MgPd2Sn (#123)
functional: r²SCAN
imaginary part of the interband dielectric function at 0.5 eV: 19
imaginary part of the interband dielectric function at 0.75 eV: 11
imaginary part of the interband dielectric function at 1 eV: 13
imaginary part of the interband dielectric function at 1.25 eV: 12
imaginary part of the interband dielectric function at 1.5 eV: 13
imaginary part of the interband dielectric function at 2 eV: 6.1

Y3Hf3CoTe2 (P-62m)
functional: r²SCAN
imaginary part of the interband dielectric function at 0.5 eV: 32
imaginary part of the interband dielectric function at 0.75 eV: 26
imaginary part of the interband dielectric function at 1 eV: 30
imaginary part of the interband dielectric function at 1.25 eV: 29
imaginary part of the interband dielectric function at 1.5 eV: 18
imaginary part of the interband dielectric function at 2 eV: 15

Zr5Sb3N (P63/mcm)
functional: r²SCAN
imaginary part of the interband dielectric function at 0.5 eV: 55
imaginary part of the interband dielectric function at 0.75 eV: 41
imaginary part of the interband dielectric function at 1 eV: 31
imaginary part of the interband dielectric function at 1.25 eV: 28
imaginary part of the interband dielectric function at 1.5 eV: 28
imaginary part of the interband dielectric function at 2 eV: 19

Ba3Ga2Al3 (#63)
functional: r²SCAN
imaginary part of the interband dielectric function at 0.5 eV: 35
imaginary part of the interband dielectric function at 0.75 eV: 21
imaginary part of the interband dielectric function at 1 eV: 20
imaginary part of the interband dielectric function at 1.25 eV: 17
imaginary part of the interband dielectric function at 1.5 eV: 17
imaginary part of the interband dielectric function at 2 eV: 17

Sr5AuZn2 (#140)
functional: r²SCAN
imaginary part of the interband dielectric function at 0.5 eV: 54
imaginary part of the interband dielectric function at 0.75 eV: 45
imaginary part of the interband dielectric function at 1 eV: 36
imaginary part of the interband dielectric function at 1.25 eV: 28
imaginary part of the interband dielectric function at 1.5 eV: 19
imaginary part of the interband dielectric function at 2 eV: 9.7

Y8SiTe3S3 (R-3m)
functional: r²SCAN+rVV10
imaginary part of the interband dielectric function at 3 eV: 6.0
imaginary part of the interband dielectric function at 5 eV: 5.9

HfZrSi (#69)
functional: r²SCAN
imaginary part of the interband dielectric function at 3 eV: 16
imaginary part of the interband dielectric function at 5 eV: 8.2

LaPt2Al5 (Immm)
functional: r²SCAN
imaginary part of the interband dielectric function at 3 eV: 14
imaginary part of the interband dielectric function at 5 eV: 8.0

Ti2Ru3Si (#65)
functional: r²SCAN
imaginary part of the interband dielectric function at 0.5 eV: 4.3
imaginary part of the interband dielectric function at 0.75 eV: 3.7
imaginary part of the interband dielectric function at 1 eV: 10
imaginary part of the interband dielectric function at 1.25 eV: 21
imaginary part of the interband dielectric function at 1.5 eV: 25
imaginary part of the interband dielectric function at 2 eV: 27

Ca4Pd2Ag5 (#10)
functional: r²SCAN
imaginary part of the interband dielectric function at 0.5 eV: 37
imaginary part of the interband dielectric function at 0.75 eV: 25
imaginary part of the interband dielectric function at 1 eV: 16
imaginary part of the interband dielectric function at 1.25 eV: 17
imaginary part of the interband dielectric function at 1.5 eV: 15
imaginary part of the interband dielectric function at 2 eV: 11

YNi6As4 (P-6m2)
functional: r²SCAN
imaginary part of the interband dielectric function at 0.5 eV: 90
imaginary part of the interband dielectric function at 0.75 eV: 48
imaginary part of the interband dielectric function at 1 eV: 32
imaginary part of the interband dielectric function at 1.25 eV: 20
imaginary part of the interband dielectric function at 1.5 eV: 15
imaginary part of the interband dielectric function at 2 eV: 14

SmPtGa (#62)
functional: r²SCAN
imaginary part of the interband dielectric function at 0.5 eV: 77
imaginary part of the interband dielectric function at 0.75 eV: 62
imaginary part of the interband dielectric function at 1 eV: 45
imaginary part of the interband dielectric function at 1.25 eV: 30
imaginary part of the interband dielectric function at 1.5 eV: 17
imaginary part of the interband dielectric function at 2 eV: 12

La8IrIn2 (#12)
functional: r²SCAN
imaginary part of the interband dielectric function at 3 eV: 11
imaginary part of the interband dielectric function at 5 eV: 5.8

Ag3SiS4 (#121)
functional: r²SCAN
imaginary part of the interband dielectric function at 0.5 eV: 12
imaginary part of the interband dielectric function at 0.75 eV: 13
imaginary part of the interband dielectric function at 1 eV: 8.4
imaginary part of the interband dielectric function at 1.25 eV: 2.4
imaginary part of the interband dielectric function at 1.5 eV: 1.5
imaginary part of the interband dielectric function at 2 eV: 0.63

ScCo2CP (#63)
functional: r²SCAN
imaginary part of the interband dielectric function at 3 eV: 14
imaginary part of the interband dielectric function at 5 eV: 7.3

Pd3Ga2S2 (#166)
functional: r²SCAN
imaginary part of the interband dielectric function at 3 eV: 8.9
imaginary part of the interband dielectric function at 5 eV: 6.4

HfNb2Mn (#71)
functional: r²SCAN
imaginary part of the interband dielectric function at 3 eV: 23
imaginary part of the interband dielectric function at 5 eV: 12

Ba2Mg3Ga (#166)
functional: r²SCAN
imaginary part of the interband dielectric function at 0.5 eV: 81
imaginary part of the interband dielectric function at 0.75 eV: 65
imaginary part of the interband dielectric function at 1 eV: 32
imaginary part of the interband dielectric function at 1.25 eV: 19
imaginary part of the interband dielectric function at 1.5 eV: 17
imaginary part of the interband dielectric function at 2 eV: 14

In4Bi (Cmce)
functional: r²SCAN+rVV10
imaginary part of the interband dielectric function at 0.5 eV: 97
imaginary part of the interband dielectric function at 0.75 eV: 75
imaginary part of the interband dielectric function at 1 eV: 89
imaginary part of the interband dielectric function at 1.25 eV: 66
imaginary part of the interband dielectric function at 1.5 eV: 43
imaginary part of the interband dielectric function at 2 eV: 21

Sc4GaCSb (#63)
functional: r²SCAN
imaginary part of the interband dielectric function at 3 eV: 14
imaginary part of the interband dielectric function at 5 eV: 8.1

LaPt2 (P6/mmm)
functional: r²SCAN
imaginary part of the interband dielectric function at 0.5 eV: 17
imaginary part of the interband dielectric function at 0.75 eV: 7.5
imaginary part of the interband dielectric function at 1 eV: 4.6
imaginary part of the interband dielectric function at 1.25 eV: 4.9
imaginary part of the interband dielectric function at 1.5 eV: 13
imaginary part of the interband dielectric function at 2 eV: 24

Cu2AsS3 (#36)
functional: r²SCAN
imaginary part of the interband dielectric function at 3 eV: 6.7
imaginary part of the interband dielectric function at 5 eV: 3.7

Mg2Tl (#189)
functional: r²SCAN
imaginary part of the interband dielectric function at 3 eV: 10
imaginary part of the interband dielectric function at 5 eV: 1.7

Y3Pt2Si3 (#63)
functional: r²SCAN
imaginary part of the interband dielectric function at 0.5 eV: 28
imaginary part of the interband dielectric function at 0.75 eV: 35
imaginary part of the interband dielectric function at 1 eV: 26
imaginary part of the interband dielectric function at 1.25 eV: 20
imaginary part of the interband dielectric function at 1.5 eV: 18
imaginary part of the interband dielectric function at 2 eV: 17

CaRh3B2 (#191)
functional: r²SCAN
imaginary part of the interband dielectric function at 0.5 eV: 26
imaginary part of the interband dielectric function at 0.75 eV: 25
imaginary part of the interband dielectric function at 1 eV: 26
imaginary part of the interband dielectric function at 1.25 eV: 23
imaginary part of the interband dielectric function at 1.5 eV: 18
imaginary part of the interband dielectric function at 2 eV: 17

Hf4ZrC5 (I4/m)
functional: r²SCAN
imaginary part of the interband dielectric function at 0.5 eV: 26
imaginary part of the interband dielectric function at 0.75 eV: 30
imaginary part of the interband dielectric function at 1 eV: 25
imaginary part of the interband dielectric function at 1.25 eV: 20
imaginary part of the interband dielectric function at 1.5 eV: 17
imaginary part of the interband dielectric function at 2 eV: 14

Sc2ZrGa2 (P4/mbm)
functional: r²SCAN
imaginary part of the interband dielectric function at 3 eV: 11
imaginary part of the interband dielectric function at 5 eV: 8.5

Ba2Ni2Sn2N (#12)
functional: r²SCAN
imaginary part of the interband dielectric function at 3 eV: 7.7
imaginary part of the interband dielectric function at 5 eV: 5.9

NbPd15Sn4 (#123)
functional: r²SCAN
imaginary part of the interband dielectric function at 3 eV: 15
imaginary part of the interband dielectric function at 5 eV: 6.4

Ag12ZnAl3 (#123)
functional: r²SCAN
imaginary part of the interband dielectric function at 3 eV: 6.2
imaginary part of the interband dielectric function at 5 eV: 4.1

Mg3Pd2Ga (P4/mmm)
functional: r²SCAN
imaginary part of the interband dielectric function at 3 eV: 7.9
imaginary part of the interband dielectric function at 5 eV: 3.6

Sc4AsS2 (#63)
functional: r²SCAN
imaginary part of the interband dielectric function at 3 eV: 6.2
imaginary part of the interband dielectric function at 5 eV: 6.4